Task: estimate the r2SCAN + T-matrix and Boltzmann transport result for Fe<sub>In</sub> in indium phosphide InP (neutral, 5 unpaired electrons, 1e20 defects/cm³) (remark: this method missed its lab check; leaves out scattering by the defect's spin or reorientation).
Answer: lattice thermal conductivity κ<sub>L</sub> at 300 K in the mass-only approximation for defect scattering 41.6 W m⁻¹ K⁻¹ and κ<sub>lat</sub> at 300 K with the defect modeled as a pure force-constant perturbation 47.5 W m⁻¹ K⁻¹

Task: estimate the a collision-limit estimate on PBE0-D3(BJ) with Lindemann falloff result for the gas-phase reaction PhMe → cyclo[C(CH2)CHCHCHCHCH] + H (remark: not checked against measurements).
Answer: log₁₀ k<sub>ub</sub> (s⁻¹), upper bound at T = 300 °C and p(N<sub>2</sub>) = 100 Pa -16.7